Calculated properties

We ran DFT-r2SCAN on WRh₆Pt₂Zn intermetallic (P2/m, No. 10) and found that its calculated energy gap is 0.00 eV.
When BaIrAsH (P4/nmm, No. 129) is calculated with DFT-r2SCAN, the calculated energy gap is 0.00 eV.